DFT results

At the r2SCAN on HSE06 geometries level, a Sb substitutional (Sb_C) in diamond (C) (charge 0, spin 1/2, about C3v symmetry, nucleus: C with 4 C at 1.52 to 1.57 Å, 2.58 Å from the atom with the most spin, mean of 3 alike) (remark: the cell is far too small for this state; in a test radical the isotropic part was over 25% off the all-electron value) shows an isotropic HFCC for ¹³C of 32.1 MHz and a b(¹³C) (where A∥ = a + 2b) of -0.16 MHz.
According to PBEsol on HSE06 geometries, substitutional Ag on the Si site (Ag_Si) in 3C-SiC (space group No. 216) (3C polytype, charge 0, spin 3/2, about Td symmetry, nucleus: C with 3 Si at 1.85 Å and 1 Ag at 2.14 Å, 2.14 Å from the atom with the most spin, mean of 4 alike) has an isotropic HFCC for ¹³C of 9.24 MHz, a b(¹³C) (where A∥ = a + 2b) of 10.3 MHz and an integrated spin magnetization in the atom's Voronoi volume of 0.374 electrons.
According to PBEsol on HSE06 geometries, a C–C defect pair (C_B–C_B) in zinc-blende BN (charge +1, spin 1/2, about Cs symmetry, nucleus: C with 4 N at 1.42 to 1.52 Å, part of the defect, 2.85 Å from the atom with the most spin) has an isotropic HFCC for ¹³C of -5.92 MHz, a b(¹³C) (where A∥ = a + 2b) of -1.02 MHz and an integrated spin magnetization in the atom's Voronoi volume of 0.009 electrons.
According to DD-PBE0 on HSE06 geometries, a C–C defect pair (C_O–C_O) in HfO2 (hafnium oxide) (space group No. 29) (charge -1, spin 1/2, on the O site with 4 Hf at a mean 2.18 Å and the O site with 4 Hf at a mean 2.18 Å, about C1 symmetry, nucleus: C with 1 C at 1.48 Å and 4 Hf at 2.14 to 2.45 Å, part of the defect, 1.48 Å from the atom with the most spin) (remark: the electron may be partly the host's own) has an isotropic HFCC for ¹³C of -1.88 MHz, a b(¹³C) (where A∥ = a + 2b) of 17.7 MHz and an integrated spin magnetization in the atom's Voronoi volume of 0.209 electrons.
According to r2SCAN on HSE06 geometries, interstitial C (C_i) in diamond-cubic Ge (space group No. 227) (at the measured lattice, charge +1, spin 1/2, about C2v symmetry, nucleus: C with 3 Ge at 1.86 to 1.95 Å, part of the defect and with the most spin) (remark: in a test radical the isotropic part was over 25% off the all-electron value) has an isotropic HFCC for ¹³C of 154 MHz and a b(¹³C) (where A∥ = a + 2b) of 60.2 MHz.
At the r2SCAN on HSE06 geometries level, a C–Zn defect pair (C_O–Zn_Al) in α-Al2O3 (charge +2, spin 1/2, about C1 symmetry, nucleus: C with 2 O at 1.41 to 1.42 Å, 1 Zn at 2.11 Å and 1 Al at 2.18 Å, part of the defect and with the most spin) (remark: in a test radical the isotropic part was over 25% off the all-electron value) shows an isotropic HFCC for ¹³C of 165 MHz and a b(¹³C) (where A∥ = a + 2b) of 73.7 MHz.